1. gaseous SnH3(NHtBu), name: (tert-butylamido)trihydridotin: ωB97X-D3(BJ) centre-to-ligand Sn–H distance 1.705 angstrom, interatomic distance d(Sn-N) 2.021 angstrom, smallest H–Sn–H bond angle 109 deg, widest H–Sn–H angle 111 deg, smallest H–Sn–N valence angle 105 deg, largest ∠H–Sn–N 113 deg